DFT results

Formula & Space group & Theory & r2SCAN electron mean free path at 300 K [nm] \\
\hline
CuAl2Se4 & I-42m & phonons alone in r2SCAN, at 300 K & 4.6 \\
Zr4PdGa & I422 & phonons alone in r2SCAN, at 300 K & 2.0 \\
Ti4ZnN2 & Cmcm & phonons alone in r2SCAN, at 300 K & 7.1 \\
Ag5 Cd5 Sr2 & Cmmm, orthorhombic & phonons alone in r2SCAN, at 300 K & 10.4 \\
Ni1 Zn1 Zr4 & I422, tetragonal & phonons alone in r2SCAN, at 300 K & 1.2 \\
Ag1 Ca3 Sn3 & C2/m, monoclinic & phonons alone in r2SCAN, at 300 K & 11.5 \\
Ge6 Os7 Tm4 & Im-3m, cubic & phonons alone in r2SCAN, at 300 K & 2.1 \\
Bi8 Co1 Pd3 & P2/m, monoclinic & phonons alone in r2SCAN, at 300 K & 7.9 \\
HoPtGa & Pnma & phonons alone in r2SCAN, at 300 K & 5.2 \\
Ni1 Pd1 Te1 & Pnma, orthorhombic & phonons alone in r2SCAN, at 300 K & 6.6 \\
Mg3Pt12Sb & P4/mmm & phonons alone in r2SCAN, at 300 K & 4.4 \\
In2 S1 & P-3m1, trigonal & phonons alone in r2SCAN, at 300 K & 4.0 \\
thiospinel CuRh2S4 & - & phonons alone in r2SCAN, at 300 K & 1.4 \\
Bi1 La3 Se2 & P-3m1, trigonal & phonons alone in r2SCAN, at 300 K & 6.3 \\
C4 Ta2 Ti3 & P-3m1, trigonal & phonons alone in r2SCAN, at 300 K & 11.9 \\
Mg2 Ni1 Sc1 & Cmcm, orthorhombic & phonons alone in r2SCAN, at 300 K & 5.3 \\
NiPt3Si4 & Pm & phonons alone in r2SCAN, at 300 K & 8.4 \\
TiMo7 & P4/mmm & phonons alone in r2SCAN, at 300 K & 14.8 \\
Ni3 Sb2 Te2 & Cm, monoclinic & phonons alone in r2SCAN, at 300 K & 7.8 \\
NbTcAl & P4/nmm & phonons alone in r2SCAN, at 300 K & 11.9 \\
P2 Pd1 Sm2 & P63/mmc, hexagonal & phonons alone in r2SCAN, at 300 K & 6.0 \\
C3 N4 Zr8 & C2/m, monoclinic & phonons alone in r2SCAN, at 300 K & 10.6 \\
B2 La3 N3 Ni2 & I4/mmm, tetragonal & phonons alone in r2SCAN, at 300 K & 5.7 \\
LaPd4Te2 & P42/mnm & phonons alone in r2SCAN, at 300 K & 3.7 \\
ScTiB4 & P6/mmm & phonons alone in r2SCAN, at 300 K & 17.3 \\
Rb2 Sb3 Te6 & C2/m, monoclinic & phonons alone in r2SCAN, at 300 K & 5.9 \\
Cu2 K1 Se2 & I4/mmm, tetragonal & phonons alone in r2SCAN, at 300 K & 5.4 \\
K1 O1 Rb6 & C2/c, monoclinic & phonons alone in r2SCAN, at 300 K & 26.8 \\
Sr2Ho3Se6 & C2/m & phonons alone in r2SCAN, at 300 K & 10.3 \\
BaPd5P3 & Cmcm & phonons alone in r2SCAN, at 300 K & 3.6 \\
ZrNb2AlC2 & P63/mmc & phonons alone in r2SCAN, at 300 K & 10.8 \\
Hf4CuSi3 & Pmm2 & phonons alone in r2SCAN, at 300 K & 5.8 \\